First-principles data

Compound & Space group & System & Theory & Remark & Result & observed \\
\hline
MgGeO₃ ilmenite & - & R-3 order with 25% unlike pairs & hybrid DFT (HSE06) & - & lattice parameter a 4.936 Å; cell length c 13.74 Å; ρ 4.981 g/cm^3; mean NN distance 1.891 Å & MgGeO3 (ilmenite, R-3): a = 4.936, c = 13.76 Å, density = 4.97 g/cm³ \\
Mg₆Pd₂AlGa & Pmm2 & +0.5% uniaxial strain along [010] & DFT-LDA & - & theoretical electronic band gap 0.00 eV & - \\
Ba2CaUO6 & Fm-3m & - & MACE-MPA-0 (machine-learned potential) & - & longitudinal sound velocity vl (polycrystalline) 5.020 km s⁻¹; vt (polycrystal) 2.729 km s⁻¹; elastic-constant Debye temperature TD 352.9 K & - \\
C₁₁H₂₀As₂O₃ & P1 & - & rVV10 & doubtful & me* 5.20 mₑ & - \\
Li₂CuBiS₄ & I-42m & - & MACE-MPA-0 (machine-learned potential) & - & G_VRH 12.34 GPa; E_VRH 33.51 GPa; single-crystal elastic constant C11 50.25 GPa; single-crystal elastic constant C12 35.20 GPa; single-crystal elastic constant C13 34.22 GPa; single-crystal elastic constant C33 46.48 GPa & - \\
AuSnBi & I4mm & - & DFT (r2SCAN) & doubtful: it includes the strain energy of another functional's geometry & enthalpy of formation 0.11 eV per atom & - \\
Mg₃MoN₄ & Pmn2₁ & - & hybrid DFT (HSE06) & - & V/N 12.7 Å³ per atom & - \\
ZnTiH₆ & R-3m & - & PET-MAD-S 1.6 (machine-learned potential) & without LO-TO splitting & highest phonon wavenumber at q = 0 (without LO–TO splitting) 1320 cm-1 & - \\
Ru₂Si₃ & P-3m1 & - & DFT (PBEsol) & - & electronic DOS in a window of about ±0.2 eV centered on the Fermi energy 0.515 states/eV per atom & - \\
TaVSi₃C₅ & P3m1 & - & DFT (r2SCAN) & - & ρ 5.519 g/cm^3; mean NN distance 1.919 Å; lattice parameter a 3.154 Å; cell length c 13.14 Å; mean distance d_avg of the 4 nearest atoms from the V site 1.945 Å & - \\
Cs₂TlCl₅ & I4mm & +1.5% uniaxial strain along [110], other dimensions held & WC & - & hole effective mass mh* harmonically averaged over directions 2.581 mₑ & - \\
LaNiNb₂O₇F & P4/mmm & - & DFT (PBEsol) & - & net magnetization 0.17 μB per atom & - \\
Na2CaGe & Fm-3m & - & DFT (r2SCAN) & - & enthalpy of formation -0.15 eV per atom & - \\
In₆PN₂Sb₃ & Cm & - & hybrid DFT (HSE06) & - & theoretical electronic band gap 0.00 eV & - \\
Mg₂MoN₃ & C2/c & - & AM05 & - & V/N 11.9 Å³ per atom & - \\
Ag₃SO₄F & P-43m & -2.4% biaxial strain in the (001) plane & DFT (r2SCAN) & - & V/N 13.7 Å³ per atom & - \\